Ag3Ca2Sc (space group P4/mmm) by PBEsol -> N(E) within ~0.4 eV of E_F 0.729 states/eV per atom, G_VRH 21.64 GPa, aggregate Young's modulus Y (VRH) 57.24 GPa, elastic modulus C11 72.38 GPa, elastic modulus C12 47.03 GPa, elastic modulus C13 41.47 GPa
Ag4Zn (space group C2/m), copper on the zinc site, substitution level 1/7 by r²SCAN -> ΔE_sub 0.32 eV
CsF6Pt (space group R-3m) by r2SCAN+SOC (remark: doubtful: it includes the strain energy of another functional's geometry) -> formation energy per atom -1.99 eV/atom
CuIn2Ni2, film, in (11-20) orientation,, roughly 8 angstroms thick, using the ordered phase's crystallographic axes, outermost indium atoms replaced by silver by r²SCAN (remark: doubtful) -> N(E) within ~0.2 eV of E_F 0.470 states/eV per atom
MnGaGe (space group P4/nmm) by PBEsol+DMFT -> long-time d-shell moment in the paramagnet (maximum over sites) 2.440 μ_B, maximum short-time (τ = 0) d-shell moment 2.921 μ_B
Sn5BiSe6 (space group C2/m), Al substituting for Sn (site 3 of 3), 1 in 20 by HSE06 (remark: doubtful: it includes the strain energy of another functional's geometry) -> ΔE_sub -0.44 eV
Bi2Pd3S2 (space group I213), neutral palladium-site vacancy, supercell size: 28 atoms, reference: pure elements by PET-MAD-S 1.6 (machine-learned potential) -> ΔE_f 1.09 eV
AuCaGaMg2 (space group Fmm2) by r²SCAN -> a-axis length 6.101 angstrom, lattice parameter b 6.105 angstrom, lattice parameter c 12.03 angstrom, calculated density 5.267 g/cc, ⟨d_NN⟩ 2.769 angstrom, mean nearest-neighbour (NN) distance of magnesium for a coordination number of 8 2.912 angstrom
In2La3Zn(110) (space group P4/mmm), 8.0-Å-thick slab by HSE03+SOC -> N(E) within ~0.2 eV of E_F 1.057 states/eV per atom
beta-copper(II) orthovanadate, iron on the copper site (site 2 of 2), substitution level 1/6 by HSE06 (remark: not the ground state; doubtful) -> largest local spin magnetic moment μ_spin 3.728 μ_B
AuCoS2(010) (space group P2/c), 13.2-Å-thick slab by r2SCAN+rVV10 -> surface formation energy 0.93 J/m2
AgCl6Li2Mn (space group P1), neutral chlorine self-interstitial, 30 atoms/cell by PBEsol (remark: doubtful) -> calculated largest gap near E_F 0.244 eV
TaMn2Ga (space group P4/mmm), Sc substituting for Ta, 1 in 8 by PBEsol+DMFT -> long-time d-shell moment in the paramagnet (maximum over sites) 1.454 μ_B, maximum short-time (τ = 0) d-shell moment 2.376 μ_B
K4H4SeS3 (space group P1) by r²SCAN -> mean atomic volume 31.9 Å³/atom
calcium iridate (CaIrO3), film, in (001) orientation,, ca. 10 Å thick by r²SCAN -> N(E) within ~0.2 eV of E_F 0.670 states/eV per atom
AsIrSb(001) (space group P21/c), 8.8-Å-thick slab by r2SCAN+D3(BJ)-ATM -> calculated band gap 0.00 eV; vs expt.: bulk AsIrSb (phase not stated): band gap = 0.4 eV (ceramic, thermal gap, approximate, from data up to 800 K, resistivity vs temperature)
HfWN (space group P3m1), neutral Hf vacancy, 27-atom cell, from the pure elements by SevenNet-l3i5 (machine-learned potential) -> ΔE_f 2.40 eV
Ru4CoAl5 (space group P4/mmm), (110) surface, 4.2 Å film by HSE06 -> N(E) within ~0.2 eV of E_F 0.393 states/eV per atom, DOS spin polarization near E_F -2.33 %, largest local spin magnetic moment μ_spin 1.656 μ_B
MgCu5 (space group C2/m), (100) surface, 3.9 Å film by PBEsol -> surface formation energy 1.86 J/m2
AlB2-type TaB2 (space group P6/mmm), Hf substituting for Ta, 1 in 8 by LAK (remark: doubtful: it includes the strain energy of another functional's geometry) -> ΔE_sub -1.24 eV
Bi2F2OS(110) (space group Pmc21), 10.3-Å-thick slab by PBEsol -> ⟨d_NN⟩ 2.308 angstrom, separation of the film's two opposite outermost atomic planes 9.447 angstrom, min. internuclear distance 2.168 angstrom
V2MoO6 (space group P42/mnm) by PBEsol -> mean atomic volume 9.9 Å³/atom
BiC4Y8 (space group C2/m) by PBEsol -> mean atomic volume 21.4 Å³/atom
Ta4W3Ir (space group Pmmm), Nb substituting for Ta (next to 2 Ir and 6 W), 1 in 16 by r²SCAN -> a-axis length 3.234 angstrom, lattice parameter b 4.540 angstrom, lattice parameter c 9.053 angstrom, ⟨d⟩ from the doped site to its 8 NNs 2.785 angstrom, ΔV_atom/V_atom 0.024 %
CsN9Sr (space group C2/c), sulfur on the nitrogen site (site 2 of 5), substitution level 1/36 by HSE06 -> calculated largest gap near E_F 2.652 eV, calculated HOMO-LUMO gap 2.652 eV, total magnetic moment per cell 1 μ_B, largest local spin magnetic moment μ_spin 0.221 μ_B
lithium iron(II) phosphate (LiFePO4) (space group Cmcm), neutral iron-site vacancy, supercell size: 28 atoms, reference: pure elements by TM (remark: doubtful: it includes the strain energy of another functional's geometry) -> ΔE_f 4.06 eV
InGaAl8As8Sb2 (space group C2) by r²SCAN -> calculated density 4.203 g/cc, ⟨d_NN⟩ 2.496 angstrom, a-axis length 5.818 angstrom, lattice parameter b 29.02 angstrom, lattice parameter c 5.819 angstrom, angle between the a and c axes of the conventional cell 90.10 °
GeHfNi (space group P63mc) by SevenNet-0 (machine-learned potential) -> mean atomic volume 15.7 Å³/atom
Pt2Se4Te2V (space group C2/m), iodine on the tellurium site, substitution level 1/6 by r²SCAN -> N(E) within ~0.4 eV of E_F 0.369 states/eV per atom, DOS spin polarization near E_F 40.39 %, total magnetic moment per cell 5.461 μ_B, largest local spin magnetic moment μ_spin 1.886 μ_B
AlLaMgY, film, in (110) orientation,, roughly 8 Å in thickness, outermost La sites occupied by Ce by PBEsol -> calculated band gap 0.00 eV
triiron tetraoxide (Fe3O4) (space group Fd-3m), zirconium on the iron site (4-fold site), doped with 16.7% zirconium by TASK -> N(E) within ~0.4 eV of E_F 0.495 states/eV per atom, DOS spin polarization near E_F -100 %, total magnetic moment per cell 22 μ_B, largest local spin magnetic moment μ_spin 3.994 μ_B
Sn3SiO8 (space group P3) by r²SCAN -> formation energy per atom -1.80 eV/atom